Within optB86b-vdW, a bilayer of GaSe-type GaInS2 (S-Ga-In-S from the bottom) on GaSe-type GaInS2 (S-In-Ga-S from the bottom) in AbbA BaaB stacking (sites lettered from the bottom, anions in capitals) (remark: not checked against measurements) is found to have a VBM relative to the vacuum level above of -6.447 eV and an E_CBM w.r.t. the vacuum above the top surface of -4.905 eV.
α-In2Se3-type monolayer In2S2Se (S-In-S-In-Se, bottom to top) (top-tetrahedral reversed form strained to the lattice of the bottom-tetrahedral polar form) was studied in r2SCAN+rVV10 (remark: not checked against measurements), where its valence band edge position EV relative to E_vac above the slab (at 0.33 of the path from Γ to M) equals -5.728 eV and its EC(Γ) − E_vac,top equals -3.837 eV.
Within rev-vdW-DF2, the AbbA CbbC-stacked GaSe-type Ga2SSe bilayer, upper layer Se-Ga-Ga-S and lower layer S-Ga-Ga-Se from the bottom (registry given bottom first, anions in caps) (remark: not checked against measurements) is found to have a VBM relative to the vacuum level above of -6.017 eV and an E_CBM w.r.t. the vacuum above the top surface of -4.407 eV.
an α-In2Se3-type monolayer of AlGaSe3 (Se-Al-Se-Ga-Se from the bottom) (top-tetrahedral reversed form strained to the lattice of the bottom-tetrahedral polar form) was studied in r2SCAN+rVV10 (remark: not checked against measurements), where its valence band edge position EV relative to E_vac above the slab (at 0.24 of the path from Γ to M) equals -5.118 eV and its EC(Γ) − E_vac,top equals -3.485 eV.